r²SCAN+rVV10 predicts that RbAuThTe3 (Cmcm) has a mean Bader basin volume (Rb) of 28.3 Å³, a mean Bader basin volume (Au) of 26.7 Å³, a mean Bader basin volume (Th) of 23.2 Å³ and a mean Bader basin volume (Te) of 42.6 Å³.
r²SCAN+U gives cubic V2Si2O7 (No. 227) an elastic constant (C11) of 573 GPa, an elastic constant (C12) of 137 GPa and an elastic constant (C44) of 151 GPa.
DFT-r2SCAN predicts that CrNiRu3 (P21/m) has a plasma frequency of 3.15 eV, a rms Fermi velocity of 2.73 ×10⁵ m/s, a resistivity times mean free path of 15.2 ×10⁻¹⁶ Ω m², a lowest plasma frequency of 2.91 eV, a highest plasma frequency of 3.44 eV and a resistivity times mean free path along best axis of 12.1 ×10⁻¹⁶ Ω m².
DFT-r2SCAN gives monoclinic Ca2Cu (No. 12) a mean Bader charge (Ca) of 0.99 e and a mean Bader charge (Cu) of -1.99 e.